First-principles data

- Th_Ir substitutional defect at the Σ5(210)[001] STGB in fcc Ir, one Th atom per 0.17 nm² of boundary, pulled along its normal at 0 K with the lateral lattice held, 30-site bicrystal 3.9 Å across at its narrowest with boundaries 13 Å apart: r²SCAN (remark: not checked against measurements; usually a few % past an instability) theoretical tensile strength (peak normal stress) 23.6 GPa
- wurtzite ZnO with Be on 16.7% of the cation sites, stress-free, one quasi-random Zn40Be8O48 cell, single domain: HSE (remark: not checked against measurements) stiffness coefficient C11 232 GPa, stiffness coefficient C12 122 GPa, stiffness coefficient C13 106 GPa, stiffness coefficient C33 239 GPa, stiffness coefficient C44 51 GPa
- zircon-type hafnium silicate, Hf vacancy defect paired with H in an interstitial position (v_Hf–Hᵢ), charge -3, C1 symmetry, atom: the defect's H, with 1 O as neighbours: r²SCAN H...O separation to the closest acceptor toward which the O-H bond is directed 2.19 Å, R(O···O) to the nearest acceptor faced by the O–H group 2.92 Å, θ(O-H...O) to the closest acceptor in front of the O-H bond 131 degrees
- tetragonal (P42/nmc) Hf0.5Zr0.5O2 with Y on 6.25% of the cation sites and Ta on 6.25% of the cation sites, stress-free, one quasi-random Hf14Zr14Y2Ta2O64 cell: HSE (remark: the same calculation in r2SCAN+rVV10 missed its lab check; the tetragonal cell is distorted, and is tetragonal only on average; linear only in small fields) average low-frequency dielectric constant at constant strain 43.7, ε_min^S (static, smallest principal value) 19.5, intermediate principal value of the clamped static dielectric tensor 52.9, greatest principal value of the static relative permittivity tensor at zero strain change 58.9
- gas-phase reaction HfBr4 → HfBr3 + Br: ωB97M-V//PBE0-D3(BJ) (remark: not checked against measurements) ΔH_298K of reaction 422.4 kJ mol⁻¹
- amorphous InGaZnO₄ with a low mass density of 5.53 g cm⁻³, O atom (bonded to 2 In and 1 Zn; 3.66 Å from the defect) at an O vacancy (charge +2; the missing O was bonded to 1 Ga and 3 Zn; nearest metals Ga at 2.3 Å, Zn at 2.6 Å, Zn at 3.1 Å, Zn at 3.5 Å and Ga at 3.6 Å): HSE06 on r²SCAN geometries (remark: such values missed their lab check; a learned potential made the glass) ¹⁷O C_Q 3.11 MHz
- O vacancy with added H near the amorphous Al₂O₃/amorphous In₃GaZn₂O₈ interface, 1.3 Å into the amorphous Al2O3 from interface 1: HISS (remark: one site in one model; a nearby site is lower; a lower state of another sort isn't counted; a lower structure may be missing; the passivant doesn't stay bonded at the defect; includes a wider rearrangement of the stack; its depth differs with its charge; not checked against measurements) reaction energy for defect passivation using H₂ molecules as source or sink of atoms, Fermi level at the middle of the amorphous In₃GaZn₂O₈ band gap (exothermic negative) -3.01 eV
- intermediate in the aqueous cleavage of the Ge-Si bond of GeH2(OH)-SiH3 (a cluster model of SiGe) by water, 3 further explicit waters, in pure water, direct path with no adduct; at this point: with the bond broken and a new group on the center: ωB97M-V/SMD//B3LYP-D4 IAO charge on the central Ge atom 1.17 e, IAO charge on the leaving Si -0.25 e
- AuInLi₂ (space group #216), (001) top surface, current along [110], single crystal with fully diffuse surfaces: r²SCAN + a Boltzmann size-effect model (remark: not checked against measurements; its bulk resistivity comes from a calculation that missed its lab check) 295 K resistivity of a square nanowire, 5 nm × 5 nm cross-section 28.7 μΩ·cm, 295 K resistivity of a square nanowire, 10 nm × 10 nm cross-section 18.5 μΩ·cm, 295 K resistivity of a square nanowire, 20 nm × 20 nm cross-section 13.4 μΩ·cm
- CH3C(CH2)N adsorbed on Mo(111): r²SCAN+rVV10//rev-vdW-DF2 (remark: the same calculation in rev-vdW-DF2 missed its lab check) ΔE_form with CH₄, NH₃ and H₂ gases as the energy reference 1.49 eV
- magnesium oxide (MgO) (space group #225), Mg-site K (K_Mg), in the growth that favours it most, with chemical potentials relative to the elements of -1.26 eV for K and -4.85 eV for Mg: r²SCAN with HSE06 band edges + a polaron self-interaction correction (remark: not checked against measurements) defect formation energy at the valence band maximum (q = 0) 3.96 eV
- F-terminated wurtzite ZnO(101̄0) with 11.9 F/nm², reaction Zn* + THF(g) → Zn(THF)* at a top Zn atom (originally bonded to 4 F and 1 O), 1.34 nm² cell: HSE06-D3(BJ)//r²SCAN+rVV10 (remark: not checked against measurements; the surface is metastable, as it has a lower form) ligand uptake energy (negative = exothermic) -0.94 eV
- In-Zn-O in the amorphous phase (In:Zn at. ratio 1:1), O atom (neighbours Zn at 1.93 Å (which has 4 O), Zn at 1.96 Å (2 O), Zn at 1.97 Å (5 O), In at 2.12 Å (5 O); 3.06 Å from the defect) at an O vacancy (charge 0; the missing O was bonded to 1 In and 3 Zn; nearest metals Zn at 1.4 Å, Zn at 1.8 Å, Zn at 1.9 Å, In at 2.3 Å and Zn at 3.0 Å): r²SCAN (remark: not checked against measurements; a learned potential made the glass; with the core hole its sign may differ) initial-state contribution to the O 1s binding energy shift from the average over O atoms in the defect-free film 0.21 eV, initial-state ΔBE(O 1s) vs. the same atom without the defect 0.28 eV
- reaction chain-C6* → 2 CCC* on Si-terminated tetragonal MoSi2(112), chain-C6: a chain of bare carbon atoms: r²SCAN+rVV10//rev-vdW-DF2 (remark: not checked against measurements; the surface itself rearranges) reaction energy for separately adsorbed reactants and products 0.24 eV
- cubic indium oxide, In-site Cr (Cr_In), on the 24d site with 6 O neighbours at a mean 2.19 Å: HSE (remark: this charge state isn't settled) minimum Cr–O interatomic distance in charge state 0 2.03 Å, Cr off-site displacement, q = 0 0.04 Å
- o-phase Hf₀.₅Zr₀.₅O₂ MIM stack (TiN(111) electrodes, O excess of 5.6 atoms nm⁻²), N atom (bonded to 5 Ti at 1.98 to 2.29 Å; 1.9 Å from the defect's centre; 0.7 Å into the electrode from the electrode's outer plane that the polarization points towards) at interstitial H (2.6 Å into the electrode from the electrode's outer plane that the polarization points towards) in a stack: PBEsol ΔSCF on r²SCAN geometries (remark: atoms' shifts narrowly missed their lab check; one small model of the interface; the oxide has a head-to-head domain wall) EB(N 1s) relative to EF, calibrated to one measured peak 397.44 eV, N 1s XPS peak shift on the binding-energy scale, measured from the mean position inside the defect-free electrode 0.20 eV, initial-state contribution to the N 1s core-level shift relative to the mean line position inside the electrode without the defect 0.27 eV, screening term of ΔBE(N 1s) vs. avg. BE inside the electrode without the defect -0.07 eV
- O2 on P's site in free-standing monolayer phosphorene: dielectric-dependent range-separated hybrid r²SCAN (remark: such values missed their lab check) charge-state transition level (1+/0) referenced to the VBM 0.19 eV, charge-state transition level (1+/0) under the CBM 1.96 eV, vacuum-referenced (+1/0) charge transition level -5.56 eV, charge-state transition level (0/1-) referenced to the VBM 1.56 eV, charge-state transition level (0/1-) under the CBM 0.59 eV, vacuum-referenced (0/-1) charge transition level -4.20 eV
- ZrO₂ with the monoclinic P21/c structure and dual cation substitution by In (3.12%) and Nb (3.12%), stress-free, one quasi-random Zr30InNbO64 cell: r²SCAN+rVV10 effective coordination number around In 6.6, average first-shell bond length of In 2.196 Å, effective coordination number around Zr 6.7, average first-shell bond length of Zr 2.141 Å, effective coordination number around Nb 6.4, average first-shell bond length of Nb 2.043 Å
- EI fragmentation of gaseous Ag(PF₃) to Ag⁺ (Ag(PF₃) + e⁻ → Ag⁺ + PF₃ + 2e⁻): r²SCAN-D4//ωB97X-D3(BJ) (remark: not checked against measurements) thermochemical threshold Eth(0 K) 8.04 eV
- low-k organosilicate glass (SiCOH) with a 2:3 CH3:Si ratio (Si₂₇C₁₈O₄₅H₅₄ supercell), one CO2 molecule, at one cell's bottleneck, centred 2.02 Å from the nearest atom of the undisturbed glass, closest contact O to H 2.14 Å, at the transition state: r²SCAN+rVV10 (remark: the glass is a bond-switching model) harmonic wavenumber ν̃ of the highest-frequency guest mode in a rigid glass matrix 2420 1/cm, 2nd highest harmonic frequency from the guest-only partial Hessian 1360 1/cm, 3rd highest harmonic eigenfrequency of the guest with the glass immobilised 630 1/cm, 4th highest harmonic normal-mode frequency of the gas species with the glass network fixed 620 1/cm, 5th highest harmonic normal-mode frequency of the gas species with the glass network fixed 220 1/cm, 6th highest harmonic normal-mode frequency of the gas species with the glass network fixed 130 1/cm
- *CCHCHO → *CCHCO + *H over Ru(0001): r²SCAN+rVV10//rev-vdW-DF2 (remark: the same calculation in rev-vdW-DF2 missed its lab check) activation barrier relative to the adsorbed reactant 0.31 eV
- clean W(110), tricarbonyl(trimethylenemethane)ruthenium adsorbed on a full inhibitor layer of trimethoxy(propyl)silane (bound by Si(nPr)(OMe)3 → SiC5H13O2* + CH2O* + ½ H2; 2.0 per nm²), less one molecule per cell,, 1.48 nm² cell: transition-state theory on rev-vdW-DF2//r²SCAN+rVV10 (remark: not checked against measurements; the adsorbed molecule has taken so much charge that it has all but reacted; the reference layer relaxed to a lower form; with estimated vibrations) molecular desorption activation energy from the local Arrhenius slope at 250 °C 4.24 eV, base-10 logarithm of the rate constant for desorption of the intact molecule in s⁻¹ at 150 °C -30.2, base-10 logarithm of the rate constant for desorption of the intact molecule in s⁻¹ at 250 °C -20.5, base-10 logarithm of the rate constant for desorption of the intact molecule in s⁻¹ at 350 °C -14.0
- the aqueous equilibrium [WO2F2(OH)2]²⁻ + HF ⇌ [WO2F3(OH)]²⁻ + H2O: ωB97M-V/SMD//B3LYP-D4 with 12 explicit outer waters plus a DLPNO-CCSD(T) correction found without them (remark: not checked against measurements, and ωB97M-V/SMD's mean absolute error on binding constants is 1.8 log units; a structure keeps a stray imaginary mode) log Keq at 25 °C 1.8
- the gas-phase dissociative ionization e⁻ + Ti(SiCl3)Cl3 → Ti(SiCl3)Cl2⁺ + Cl + 2 e⁻: B2GP-PLYP-D3(BJ)//ωB97X-D3(BJ) (remark: not checked against measurements; a ground state's spin is unsure) thermochemical threshold Eth(0 K) 11.60 eV
- Si adatom on the Si/V-terminated (112̄0) surface of C40 VSi₂, ideal cut, lowest-energy termination: RPBE (remark: the same calculation in r2SCAN missed its lab check on pure metals' adatoms; uses lower magnetic states in which it wasn't relaxed; this ideal face wouldn't be stable in equilibrium) activation energy for migration along [001] 1.34 eV, migration barrier perpendicular to [001] 0.93 eV
- Σ5 (310)[001] symmetric tilt grain boundary in β-Sn: RPBE (remark: not checked against measurements; a lower structure may exist; the work of separation may be too high; may not be converged; may depend on the cell's size; the boundary is a wide layer) work of separation 0.46 J/m2
- AlN (wurtzite), Be content 8.33% and Ti content 8.33% of cation sites, stress-free, one quasi-random Al40Be4Ti4N48 cell, single domain: GGA-PBEsol (remark: the same calculation in r2SCAN+rVV10 missed its lab check) d33 8.7 pm/V, d31 -3.2 pm/V, d15 -2.4 pm/V, d33,f piezo coefficient of a clamped thin film (c-axis direction) 6.19 pm/V
- hydroxylated α-Al₂O₃(0001) (15.3 bridging OH/nm²), band of the O-H stretch of hydrogen-bonded OH bonded to two Al (2 modes per cell) at the reacting site before the step O-H* + MoCl5 → O-MoCl4* + HCl, 1.4 nm² cell: r²SCAN+rVV10 (remark: not checked against measurements) infrared intensity per cell for polarization perpendicular to the surface 0.5 km/mol
- gaseous InMe3(SMe2)⁺, doublet, cation of: (dimethyl sulfide)trimethylindium: ωB97X-D3(BJ) max. bond angle C-In-S 102 degrees
- gas-phase reaction HfCl4(PH3) → HfCl4 + PH3: CCSD(T)//PBE0-D3(BJ) (remark: not checked against measurements) BDE at 298 K 38.7 kJ mol⁻¹
- single NbOBr₂ sheet adopting the NbOI₂ crystal structure, at -4% biaxial strain, in a form with no polar shift, on the polar form's lattice: LDA (remark: not checked against measurements; it has no polar well) energy change on going from the polar form to this one 0.0 meV per 8-atom cell
- amorphous SiO2 with 4.1 OH per nm², reaction [C2H2N3]* + HfCp(NMe2)3 → NMe2* + [C2H2N3]Hf(C5H5)(NMe2)2 (HfCp(NMe2)3 = (cyclopentadienyl)tris(dimethylamido)hafnium) at a full inhibitor layer of 1,2,4-triazole (bound by triazole + OH* → C2H2N3* + H2O; 3.4 per nm²), less one molecule per cell,, 1.45 nm² cell: r²SCAN+rVV10 (remark: not checked against measurements; one patch of a glass that a learned potential made; the by-product is still bonded; the slab has a lower form) energy of reaction for forming the intermediate from isolated reactants (by-product not yet released) -1.04 eV